Computed values

HSE06 (partly with r2SCAN force constants) + T-matrix and Boltzmann transport gives interstitial Si in bixbyite In2O3 (Ia-3) (charge +4, no free-carrier scattering) (remark: the same calculation in r2SCAN missed its lab check on dopants that give free carriers; the defect's scattering is probably a little low) a lattice thermal conductivity at 300 K for a defect concentration of 1 × 10¹⁷ cm⁻³ of 12.7 W/(m·K), a lattice thermal conductivity at 300 K for a defect concentration of 1 × 10¹⁸ cm⁻³ of 12.6 W/(m·K), a phonon contribution to the thermal conductivity at 300 K with 1 × 10¹⁹ defects per cm³ of 11.8 W/(m·K) and a lattice contribution to the thermal conductivity at 300 K with 1 × 10²⁰ defects per cm³ of 8.10 W/(m·K). r2SCAN + T-matrix and Boltzmann transport predicts that a K-for-C substitution in 4H-carborundum (4H polytype, hexagonal (h) C site, charge +1, 2 unpaired electrons, no free-carrier scattering, 1e20 defects/cm³, averaged over directions) (remark: this method missed its lab check on dopants that give free carriers; leaves out scattering by the defect's spin or reorientation) has a lattice thermal conductivity at 300 K with defect scattering from the mass difference only of 303 W/(m·K). r2SCAN + T-matrix and Boltzmann transport gives a Sn-for-As substitution in cubic indium monoarsenide (No. 216) (charge +1, 2 unpaired electrons, no free-carrier scattering) (remark: this method missed its lab check on dopants that give free carriers; the defect's scattering is probably a little low; leaves out scattering by the defect's spin or reorientation; rough, as its electronic state depends on the k-points; the host's gap nearly or wholly closes in this functional; sensitive to a small gap between the defect's levels) a lattice thermal conductivity at 300 K for a defect concentration of 1 × 10¹⁷ cm⁻³ of 24.1 W/(m·K), a lattice thermal conductivity at 300 K for a defect concentration of 1 × 10¹⁸ cm⁻³ of 23.6 W/(m·K), a phonon contribution to the thermal conductivity at 300 K with 1 × 10¹⁹ defects per cm³ of 20.1 W/(m·K), a lattice contribution to the thermal conductivity at 300 K with 1 × 10²⁰ defects per cm³ of 12.0 W/(m·K) and a phonon thermal conductivity at 300 K and a defect density of 1 × 10²¹ cm⁻³ of 5.21 W/(m·K). r2SCAN + T-matrix and Boltzmann transport gives a Ge-for-Te substitution in ZnTe (zinc telluride) (No. 216) (charge -2, no free-carrier scattering, 1e20 defects/cm³) (remark: this method missed its lab check on dopants that give free carriers; the defect's scattering is probably a little low; the change in the bonds probably reaches beyond the atoms calculated) a lattice thermal conductivity at 300 K with defect scattering from force-constant changes only of 14.8 W/(m·K). r2SCAN + T-matrix and Boltzmann transport gives a P interstitial in zinc-blende aluminium arsenide (charge -1, no free-carrier scattering, 1e20 defects/cm³) (remark: this method missed its lab check on dopants that give free carriers; the defect's scattering is probably a little low) a lattice thermal conductivity κ_L at 300 K for a boundary mean free path of 20 nm of 6.40 W/(m·K), a lattice thermal conductivity κ_L at 300 K for a boundary mean free path of 100 nm of 12.4 W/(m·K) and a lattice thermal conductivity κ_L at 300 K for a boundary mean free path of 1000 nm of 20.5 W/(m·K). r2SCAN + T-matrix and Boltzmann transport gives a Pd-for-Ga substitution in wurtzite gallium mononitride (No. 186) (neutral, 3 unpaired electrons, 1e20 defects/cm³, averaged over directions) (remark: this method missed its lab check; leaves out scattering by the defect's spin or reorientation) a lattice thermal conductivity at 300 K with defect scattering from the mass difference only of 184 W/(m·K) and a lattice thermal conductivity at 300 K with defect scattering from force-constant changes only of 149 W/(m·K). PBEsol (partly with r2SCAN force constants) + T-matrix and Boltzmann transport gives a B interstitial in ZB gallium monoarsenide (charge -1, no free-carrier scattering, 1e20 defects/cm³) (remark: the same calculation in r2SCAN missed its lab check on dopants that give free carriers; the defect's scattering is probably a little low; from a small supercell, whose images affect the defect strongly) a lattice thermal conductivity at 300 K with defect scattering from force-constant changes only (defect mass neglected) of 13.2 W/(m·K). PBEsol (partly with r2SCAN force constants) + T-matrix and Boltzmann transport predicts that a Mg interstitial in monoclinic hafnium(IV) oxide (charge +2, no free-carrier scattering, 1e20 defects/cm³, axes a < b < c) (remark: the same calculation in r2SCAN missed its lab check on dopants that give free carriers; the defect's scattering is probably a little low; the host's anharmonic force constants fit less well than usual) has a κ_ph (∥ a, 300 K) of 10.7 W/(m·K), a lattice thermal conductivity along the b axis at 300 K of 12.0 W/(m·K) and a lattice thermal conductivity perpendicular to the ab plane at 300 K of 9.29 W/(m·K). PBEsol (partly with r2SCAN force constants) + T-matrix and Boltzmann transport predicts that interstitial C in zinc-blende InP (F-43m) (charge +2, no free-carrier scattering, 1e20 defects/cm³) (remark: the same calculation in r2SCAN missed its lab check on dopants that give free carriers; the defect's scattering is probably a little low; from a small supercell, whose images affect the defect strongly) has a lattice thermal conductivity at 300 K with defect scattering from force-constant changes only (defect mass neglected) of 12.5 W/(m·K). HSE06 (partly with r2SCAN force constants) + T-matrix and Boltzmann transport gives a Mn-for-Ga substitution in monoclinic gallium sesquioxide (octahedral Ga site, charge +1, 3 unpaired electrons, no free-carrier scattering, 1e20 defects/cm³, averaged over directions) (remark: the same calculation in r2SCAN missed its lab check on dopants that give free carriers; the defect's scattering is probably a little low; leaves out scattering by the defect's spin or reorientation) a lattice thermal conductivity at 300 K with defect scattering from force-constant changes only of 15.6 W/(m·K). HSE06 (partly with r2SCAN force constants) + T-matrix and Boltzmann transport gives Zn on C's site in C (Fd-3m) (neutral, 2 unpaired electrons, 1e20 defects/cm³) (remark: the same calculation in r2SCAN missed its lab check; leaves out scattering by the defect's spin or reorientation; rough, as its spin state depends on the k-points) a lattice thermal conductivity κ_L at 300 K for a boundary mean free path of 20 nm of 60.0 W/(m·K), a lattice thermal conductivity κ_L at 300 K for a boundary mean free path of 100 nm of 146 W/(m·K) and a lattice thermal conductivity κ_L at 300 K for a boundary mean free path of 1000 nm of 235 W/(m·K). PBEsol (partly with r2SCAN force constants) + T-matrix and Boltzmann transport gives a B-for-O substitution in wurtzite zinc monoxide (charge +3, B relaxed off the site, like an interstitial beside a vacancy, no free-carrier scattering, 1e20 defects/cm³, averaged over directions) (remark: the same calculation in r2SCAN missed its lab check on dopants that give free carriers; from a small supercell, whose images affect the defect strongly; the force constants are rough) a lattice thermal conductivity at 300 K with defect scattering from the mass difference only of 46.3 W/(m·K).